Computed values

Compound, System, Functional, Remark, Result
amorphous HfO2 with 6.7×10¹⁴ OH/cm², "reaction O-H* + HfCpCl3 → O-Hf(C5H5)Cl2* + HCl (HfCpCl3 = trichloro(cyclopentadienyl)hafnium) at a full inhibitor layer of acetic acid (bound by AcOH + OH* → C2H3O2* + H2O; 6.7 per nm²), less one molecule per cell,, 1.19 nm² cell", optB88-vdW//r2SCAN+rVV10, "not checked against measurements; a surface atom is drawn up, over an unknown barrier; one patch of a glass that a learned potential made", reaction energy (from the separated reactants to the adsorbed products) 0.50 eV; reaction energy (from the separated reactants to the separated products) 0.88 eV
amorphous SiO2 with 4.1 OH per nm², "reaction O-H* + Ru(EtCp)2 → O-Ru(EtCp)* + EtCpH (Ru(EtCp)2 = bis(ethylcyclopentadienyl)ruthenium) at a full inhibitor layer of (tert-butyl)(dimethylamino)dimethylsilane (bound by SiMe2(tBu)(NMe2) + H* → SiC6H15* + C2H7N; 2.1 per nm²), 1.45 nm² cell", r2SCAN+rVV10, not checked against measurements; one patch of a glass that a learned potential made; the slab has a lower form, reaction energy (from the separated reactants to the adsorbed products) 1.49 eV
"wz-CoO(0001) with 5.7 bridging OH nm⁻², as a model of the native oxide on cobalt", "reaction MoCl5 → MoCl4* + Cl* at a full inhibitor layer of 3-hexyne (bound by hexyne + H* → C6H11*; 2.8 per nm²), 1.40 nm² cell", r2SCAN+rVV10, not checked against measurements, reaction energy (from the separated reactants to the adsorbed products) -1.01 eV
"amorphous Si3N4 with 4.3 NH2 and 4.3 NH per nm², carrying the product of N-H* + Ru(EtCp)(NC4H4) → N-Ru(EtCp)* + pyrrole", "reaction Ru(EtCp)* + H2 → RuH(EtCp)* + H* (with that H on an atom that held the fragment), 1.16 nm² cell", rev-vdW-DF2//r2SCAN+rVV10, not checked against measurements; its edge-sharing tetrahedra may be unusually reactive; one patch of a glass that a learned potential made; the precursor's own reaction is doubtful; the slab has a lower form, reaction energy (from the separated reactants to the adsorbed products) -0.17 eV